DFT results

Calculations on a Re-for-C substitution (Re_C) in 3C-SiC [F-43m, No. 216] (charge state +1, 2 unpaired electrons, off-center Re, free-carrier scattering neglected, defect concentration 1 × 10²⁰ cm⁻³) with PBEsol (partly with r2SCAN force constants) + T-matrix and Boltzmann transport (remark: the same calculation in r2SCAN missed its lab check on dopants that give free carriers; the defect's scattering is probably a little low; leaves out scattering by the defect's spin or reorientation; from a small supercell, whose images affect the defect strongly) yield a phonon thermal conductivity kph at 300 K for a Casimir length of 20 nm of 25.4 W/(m·K), a phonon thermal conductivity kph at 300 K for a Casimir length of 100 nm of 47.7 W/(m·K) and a phonon thermal conductivity kph at 300 K for a Casimir length of 1000 nm of 66.8 W/(m·K).

Calculations on a Mn-for-Zn substitution (Mn_Zn) in ZnInGaO4 [R3m, No. 160] (ordered structure, charge state +1, 4 unpaired electrons, phonon-carrier scattering neglected, defect concentration 1×10²⁰ cm⁻³, directionally averaged) with HSE06 (partly with r2SCAN force constants) + T-matrix and Boltzmann transport (remark: the same calculation in r2SCAN missed its lab check on dopants that give free carriers; leaves out scattering by the defect's spin or reorientation; the real, disordered material conducts heat much less well) yield a κ_lat at 300 K with the defects modeled as pure mass disorder of 24.5 W/(m·K).

Calculations on interstitial Zn in β-Si3N4 [P63/m] (neutral, 1e20 defects/cm³) with PBEsol (partly with r2SCAN force constants) + T-matrix and Boltzmann transport (remark: the same calculation in r2SCAN missed its lab check; this method makes the pure crystal's conductivity far too high; rough, as an atom is too loosely held to be harmonic) yield a 300 K lattice thermal conductivity k⊥c of 66.8 W/(m·K) and a lattice thermal conductivity along the c axis at 300 K of 151 W/(m·K).

With PBEsol (partly with r2SCAN force constants) + T-matrix and Boltzmann transport, we obtain for a Cu-for-Hf substitution (Cu_Hf) in baddeleyite-type HfO2 (charge state -2, 1 unpaired electron, off-centre Cu, no phonon scattering by free carriers, averaged over crystal directions) (remark: the same calculation in r2SCAN missed its lab check on dopants that give free carriers; the defect's scattering is probably a little low; leaves out scattering by the defect's spin or reorientation; the host's anharmonic force constants fit less well than usual) a kL (300 K, defect conc. 1e17 cm⁻³) of 13.1 W/(m·K), a lattice thermal conductivity at 300 K for a defect concentration of 1 × 10¹⁸ cm⁻³ of 13.1 W/(m·K), a κL at 300 K with 1 × 10¹⁹ defects/cm³ of 12.7 W/(m·K), a lattice thermal conductivity at 300 K for a defect concentration of 1 × 10²⁰ cm⁻³ of 10.1 W/(m·K) and a lattice thermal conductivity κL (300 K, 1e21 defects/cm³) of 5.06 W/(m·K).

Calculations on a Mn-for-Zn substitution (Mn_Zn) in ZnO (q = +1, S = 4/2, n_def = 1×10²⁰ cm⁻³, without phonon–carrier scattering, orientational average) with r2SCAN + T-matrix and Boltzmann transport (remark: this method missed its lab check on dopants that give free carriers; the defect's scattering is probably a little low; leaves out scattering by the defect's spin or reorientation) yield a lattice thermal conductivity κL at 300 K including only the force-constant perturbation of the defect of 36.0 W/(m·K).

With PBEsol (partly with r2SCAN force constants) + T-matrix and Boltzmann transport, we obtain for a K-for-Ga substitution (K_Ga) in monoclinic Ga2O3 (direction-averaged, octahedral Ga position, defect charge -2, N_defect = 1 x 10^20 cm^-3, carrier scattering of phonons omitted) (remark: the same calculation in r2SCAN missed its lab check on dopants that give free carriers; the defect's scattering is probably a little low) a lattice thermal conductivity κL at 300 K including only the force-constant perturbation of the defect of 12.6 W/(m·K).